DFT-HSE06 predicts that Cd$_{4}$S$_{2}$SeTe [I$\bar{4}$2m, tetragonal] has an energy of formation of -0.69 eV/atom.
As measured, Sb2S3 (Pnma) has a formation enthalpy of -36 kcal/mol (298 K). PET-OMat-S+D3(BJ) (machine-learned potential) predicts that stibnite Sb$_{2}$S$_{3}$ [Pnma, orthorhombic] has an energy of formation of -0.39 eV/atom.
MACE-MPA-0 (machine-learned potential) predicts that ordered Ta$_{3}$Ga$_{0.5}$Al$_{0.5}$ [P$\bar{6}$m2, hexagonal] has an energy of formation of -0.07 eV/atom.
DFT-PBEsol predicts that Hg$_{3}$BeTeS$_{3}$ [Amm2, orthorhombic] has an energy of formation of -0.28 eV/atom.
DFT-PBEsol predicts that Ga2B3NAs4 [R3m] has an energy of formation of 0.28 eV/atom.
vdW-DF-cx predicts that PbCdZn2Se4 [P3m1] has an energy of formation of -0.48 eV/atom.
PET-MAD-S 1.6 (machine-learned potential) gives Be$_{2}$SnCdTe$_{4}$ [C2, monoclinic] an energy of formation of -0.32 eV/atom.
DFT (LDA) gives ZnCa$_{4}$O$_{5}$ [I4, tetragonal] (remark: doubtful: it includes the strain energy of another functional's geometry) an energy of formation of -3.00 eV/atom.